{"formula": "reaction Rh(EtCp)(cod)* + H* → Rh(cod)* + EtCpH* on Rh(211)", "case": "EtCpH: 1-ethylcyclopentadiene, cod: 1,5-cyclooctadiene", "xc": "rev-vdW-DF2", "remark": "this method missed its lab check; an adsorbate's ring lies on the surface, and has nearly left its metal; the saddle is only one stage's, and another may be higher; a lower path, on which other bonds change too, may exist; the barrier may be far too high, as the path may not begin at the reactant's lowest pose; DFT didn't follow the whole path", "barrier height from the separately adsorbed reactants [eV]": 1.08}
{"formula": "the reaction RuCl2(CO)3* + AlH3* → RuCl(CO)3* + AlH3Cl* on Al/Ru-terminated RuAl(110)", "xc": "r2SCAN+rVV10//rev-vdW-DF2", "remark": "the same calculation in rev-vdW-DF2 missed its lab check; a much lower path may exist; the path's real top is probably higher; only an estimate, as no saddle converged; the slab's lower magnetic state isn't used", "barrier height from the separately adsorbed reactants [eV]": 2.57}
{"formula": "reaction IrCp(CO)2* + O* → Ir(CO)2* + cyclo[CH(O)CHCHCHCH]* on Ir(111) precovered with 7.4 O per nm²", "case": "periodic surface cell of 1.61 square nanometres", "xc": "optB88-vdW//rev-vdW-DF2", "remark": "the same calculation in rev-vdW-DF2 missed its lab check on clean surfaces' barriers; the barrier may be far too high, as the path may not begin at the reactant's lowest pose; the barrier may be too low, as DFT didn't follow the whole path; a lower path may have been missed; DFT didn't follow the whole path", "barrier height from the separately adsorbed reactants [eV]": 2.53}
{"formula": "Langmuir–Hinshelwood step ZrCpCl3* + AlI2* → ZrCpCl2* + AlClI2* on D0_23-type ZrAl3(110) with Al termination", "xc": "optB88-vdW//rev-vdW-DF2", "remark": "the same calculation in rev-vdW-DF2 missed its lab check", "barrier height from the separately adsorbed reactants [eV]": 0.23}
{"formula": "reaction of adsorbed MoOCl3 with adsorbed H to give adsorbed MoOCl2 and adsorbed HCl on Mo(110) pre-covered with 10.7 H atoms per nm²", "case": "periodic surface cell of 1.12 square nanometres", "xc": "RPBE//rev-vdW-DF2", "remark": "it may split as it lands; the barrier may be too high, as the path starts above the reactants' lowest state; the path's real top is probably higher; only an estimate, as no saddle converged", "barrier height from the separately adsorbed reactants [eV]": 1.62}
{"formula": "surface reaction CHCHCCHCH2CHC* + O* ⟶ CCHCH2CHCCHC* + OH* on the Pt(111) slab", "xc": "RPBE//rev-vdW-DF2", "barrier height from the separately adsorbed reactants [eV]": 1.61}
{"formula": "Ni(tmeda)Cl2* + B* → Ni(tmeda)Cl* + BCl* over Ni(111)", "case": "tmeda: tetramethylethylenediamine", "xc": "rev-vdW-DF2", "remark": "this method missed its lab check; the path may rise further; only an estimate, as no saddle converged", "barrier height from the separately adsorbed reactants [eV]": 0.06}
{"formula": "the reaction AlCl3* + NiCl2* → AlCl4* + NiCl* on Al-terminated NiAl(100)", "xc": "r2SCAN+rVV10//rev-vdW-DF2", "remark": "the same calculation in rev-vdW-DF2 missed its lab check; close to its periodic image, so may depend on the cell's size", "barrier height from the separately adsorbed reactants [eV]": 0.85}
{"formula": "reaction of adsorbed H2O with adsorbed F to give adsorbed HF and adsorbed OH on Ru(0001) pre-covered with 11.8 F atoms per nm²", "case": "periodic surface cell of 1.02 square nanometres", "xc": "optB88-vdW//rev-vdW-DF2", "remark": "the same calculation in rev-vdW-DF2 missed its lab check on clean surfaces' barriers", "barrier height from the separately adsorbed reactants [eV]": 1.03}
{"formula": "the reaction Ta((CH3)3CN)(N(CH3)2)2(NH2)* + H* → Ta((CH3)3CN)(N(CH3)2)(NH2)* + HN(CH3)2* on N-terminated ε-TaN(10-11)", "xc": "optB88-vdW//rev-vdW-DF2", "remark": "the same calculation in rev-vdW-DF2 missed its lab check", "barrier height from the separately adsorbed reactants [eV]": 2.01}
{"formula": "reaction between adsorbed Al(CH3CH(CH2)CH3)2 and adsorbed NiCl2 yielding Al(CH3CH(CH2)CH3)2Cl and NiCl adsorbates on aluminum-terminated Ni2Al3(10-11)", "xc": "RPBE//rev-vdW-DF2", "remark": "a lower path, on which other bonds change too, may exist", "barrier height from the separately adsorbed reactants [eV]": 0.75}
{"formula": "the reaction ScCp2* + H* → Sc(Cp)* + CpH* on Sc/Si-terminated ScSi(010) (axes c < a < b)", "xc": "optB88-vdW//rev-vdW-DF2", "remark": "the same calculation in rev-vdW-DF2 missed its lab check; the path's real top is probably higher; only an estimate, as no saddle converged", "barrier height from the separately adsorbed reactants [eV]": 2.48}